Relaxed structures from a DFT study of NiCp2 adsorbed on bare Mo(110)

They can include metastable forms and reference structures, such as a clean host or a free molecule. Learned potentials proposed many of the starting structures, and made any amorphous part.

A slab (C10H10Mo64Ni), relaxed in r2SCAN+rVV10 with the first 32 atoms held:
85
Lattice="10.8912 0 0 -3.6304 10.2683 0 0 0 28" pbc="T T F"
Mo 0.908 1.284 5
Mo 3.63 1.284 5
Mo 6.353 1.284 5
Mo 9.076 1.284 5
Mo 0 3.851 5
Mo 2.723 3.851 5
Mo 5.446 3.851 5
Mo 8.168 3.851 5
Mo -0.908 6.418 5
Mo 1.815 6.418 5
Mo 4.538 6.418 5
Mo 7.261 6.418 5
Mo -1.815 8.985 5
Mo 0.908 8.985 5
Mo 3.63 8.985 5
Mo 6.353 8.985 5
Mo 0 0 7.223
Mo 2.723 0 7.223
Mo 5.446 0 7.223
Mo 8.168 0 7.223
Mo -0.908 2.567 7.223
Mo 1.815 2.567 7.223
Mo 4.538 2.567 7.223
Mo 7.261 2.567 7.223
Mo -1.815 5.134 7.223
Mo 0.908 5.134 7.223
Mo 3.63 5.134 7.223
Mo 6.353 5.134 7.223
Mo -2.723 7.701 7.223
Mo 0 7.701 7.223
Mo 2.723 7.701 7.223
Mo 5.446 7.701 7.223
Mo 0.012 3.873 9.442
Mo -0.899 6.45 9.419
Mo 1.814 6.405 9.431
Mo 4.529 6.397 9.434
Mo 7.256 6.431 9.447
Mo -1.823 8.996 9.44
Mo 3.631 8.957 9.41
Mo 6.364 1.25 9.455
Mo 0.881 1.299 9.485
Mo 3.628 1.289 9.451
Mo 9.072 1.307 9.487
Mo 2.737 3.843 9.45
Mo 5.481 3.83 9.458
Mo 8.191 3.845 9.465
Mo 0.911 8.979 9.467
Mo 6.341 8.996 9.452
Mo 0.952 5.148 11.544
Mo 0.005 0.016 11.62
Mo 2.715 0.012 11.587
Mo 5.392 0.005 11.594
Mo 1.81 2.589 11.604
Mo 4.563 2.553 11.591
Mo -1.777 5.129 11.588
Mo 3.661 5.094 11.566
Mo 6.361 5.145 11.596
Mo -2.711 7.731 11.555
Mo -0.028 7.705 11.559
Mo 4.504 10.188 11.636
Mo 5.461 7.627 11.672
Mo 2.718 7.691 11.651
Mo 7.234 2.531 11.756
Mo -0.811 2.662 11.76
Ni 9.082 1.169 13.425
C 7.584 4.195 13.423
C 3.014 9.356 13.539
C 9.09 4.216 13.605
H 7.009 5.129 13.656
C 4.02 7.277 13.815
C 2.743 7.941 13.811
C 5.083 8.26 13.817
C 4.467 9.619 13.832
H 2.263 10.097 13.863
H -1.343 5.11 14.048
C 7.089 2.985 14.082
H 4.15 6.258 14.162
C 9.428 2.957 14.323
H 1.867 7.571 14.326
H 6.02 8.079 14.334
H 6.071 2.914 14.44
C 8.193 2.335 14.746
H 4.642 10.171 14.773
H -0.557 2.914 14.916
H 8.067 1.776 15.667

A slab (C10H10Mo64Ni), relaxed in rev-vdW-DF2 with the first 32 atoms held:
85
Lattice="10.9054 0 0 -3.6351 10.2817 0 0 0 28.0364" pbc="T T F"
Mo 0.909 1.286 5.007
Mo 3.635 1.286 5.007
Mo 6.361 1.286 5.007
Mo 9.088 1.286 5.007
Mo 0 3.856 5.007
Mo 2.727 3.856 5.007
Mo 5.453 3.856 5.007
Mo 8.179 3.856 5.007
Mo -0.909 6.426 5.007
Mo 1.817 6.426 5.007
Mo 4.544 6.426 5.007
Mo 7.27 6.426 5.007
Mo -1.817 8.997 5.007
Mo 0.909 8.997 5.007
Mo 3.635 8.997 5.007
Mo 6.361 8.997 5.007
Mo 0 0 7.232
Mo 2.727 0 7.232
Mo 5.453 0 7.232
Mo 8.179 0 7.232
Mo -0.909 2.57 7.232
Mo 1.817 2.57 7.232
Mo 4.544 2.57 7.232
Mo 7.27 2.57 7.232
Mo -1.817 5.141 7.232
Mo 0.909 5.141 7.232
Mo 3.635 5.141 7.232
Mo 6.361 5.141 7.232
Mo -2.727 7.711 7.232
Mo 0 7.711 7.232
Mo 2.727 7.711 7.232
Mo 5.453 7.711 7.232
Mo 1.816 6.413 9.443
Mo 4.537 6.405 9.446
Mo -0.901 6.459 9.429
Mo 3.635 8.967 9.419
Mo 6.373 1.25 9.467
Mo 0.881 1.301 9.497
Mo 3.633 1.289 9.463
Mo 9.083 1.31 9.498
Mo 2.741 3.848 9.461
Mo 5.49 3.833 9.471
Mo 8.199 3.848 9.475
Mo 0.012 3.878 9.451
Mo 7.264 6.44 9.459
Mo -1.827 9.008 9.453
Mo 0.913 8.991 9.479
Mo 6.348 9.009 9.466
Mo 0.008 0.012 11.636
Mo 2.716 0.013 11.604
Mo 5.399 0.008 11.612
Mo 1.812 2.595 11.62
Mo 4.566 2.551 11.605
Mo -1.779 5.14 11.588
Mo 3.664 5.097 11.582
Mo 0.955 5.157 11.56
Mo 6.367 5.15 11.617
Mo -2.717 7.74 11.576
Mo -0.029 7.714 11.572
Mo 4.503 10.195 11.643
Mo 5.47 7.637 11.688
Mo 2.727 7.695 11.656
Mo 7.251 2.537 11.767
Mo -0.814 2.673 11.771
Ni 9.111 1.163 13.441
C 7.588 4.19 13.446
C 9.097 4.224 13.619
C 3.026 9.367 13.558
H 7.004 5.13 13.677
C 4.013 7.273 13.849
C 2.74 7.95 13.828
C 4.485 9.611 13.845
C 5.089 8.244 13.852
H 2.28 10.122 13.888
C 7.107 2.98 14.121
H -1.35 5.132 14.052
H 4.131 6.241 14.189
C 9.453 2.973 14.349
H 1.846 7.584 14.332
H 6.03 8.054 14.374
H 6.079 2.884 14.469
C 8.221 2.344 14.784
H 4.677 10.182 14.783
H -0.536 2.939 14.94
H 8.105 1.775 15.71

A slab (C10H10Mo64Ni), relaxed in vdW-DF2 with the first 32 atoms held:
85
Lattice="11.1831 0 0 -3.7277 10.5435 0 0 0 28.7504" pbc="T T F"
Mo 0.932 1.318 5.134
Mo 3.727 1.318 5.134
Mo 6.523 1.318 5.134
Mo 9.319 1.318 5.134
Mo 0 3.954 5.134
Mo 2.796 3.954 5.134
Mo 5.592 3.954 5.134
Mo 8.387 3.954 5.134
Mo -0.932 6.59 5.134
Mo 1.864 6.59 5.134
Mo 4.66 6.59 5.134
Mo 7.456 6.59 5.134
Mo -1.864 9.226 5.134
Mo 0.932 9.226 5.134
Mo 3.727 9.226 5.134
Mo 6.523 9.226 5.134
Mo 0 0 7.417
Mo 2.796 0 7.417
Mo 5.592 0 7.417
Mo 8.387 0 7.417
Mo -0.932 2.636 7.417
Mo 1.864 2.636 7.417
Mo 4.66 2.636 7.417
Mo 7.456 2.636 7.417
Mo -1.864 5.272 7.417
Mo 0.932 5.272 7.417
Mo 3.727 5.272 7.417
Mo 6.523 5.272 7.417
Mo -2.796 7.907 7.417
Mo 0 7.907 7.417
Mo 2.796 7.907 7.417
Mo 5.592 7.907 7.417
Mo 0.929 1.319 9.712
Mo 3.73 1.32 9.71
Mo 6.537 1.3 9.718
Mo 9.306 1.329 9.733
Mo 5.612 3.941 9.703
Mo 0.011 3.985 9.675
Mo 2.807 3.954 9.701
Mo 8.39 3.95 9.72
Mo -0.933 6.598 9.701
Mo 1.858 6.591 9.699
Mo 4.652 6.59 9.709
Mo 7.449 6.599 9.717
Mo -1.875 9.234 9.7
Mo 0.934 9.218 9.719
Mo 3.733 9.199 9.705
Mo 6.512 9.234 9.707
Mo 0.006 0.013 11.924
Mo 2.776 0.006 11.907
Mo 1.869 2.646 11.905
Mo 4.665 2.606 11.875
Mo -0.825 2.706 11.89
Mo 3.725 5.237 11.87
Mo 0.932 5.275 11.863
Mo 6.503 5.26 11.884
Mo -0.025 7.912 11.88
Mo -2.81 7.962 11.866
Mo 1.818 10.538 11.892
Mo 7.449 2.621 12.002
Mo -1.827 5.26 11.957
Mo 2.761 7.891 11.952
Mo 5.611 7.866 12.007
Mo 4.616 10.482 11.956
Ni 9.405 1.464 13.682
H 6.564 5.13 14.18
C 7.45 4.489 14.259
C 3.914 7.262 14.337
H 3.83 6.187 14.436
C 5.15 8.002 14.453
C 2.825 8.177 14.463
C 8.781 4.98 14.555
H -2.101 6.02 14.552
C 7.373 3.13 14.688
H 6.096 7.563 14.742
H 1.801 7.898 14.661
C 4.786 9.372 14.734
C 3.384 9.485 14.71
H 6.458 2.575 14.831
H 2.81 10.371 14.942
C 9.511 3.924 15.135
H 5.489 10.123 15.067
C 8.67 2.76 15.215
H -0.656 3.984 15.494
H 8.821 1.96 15.936
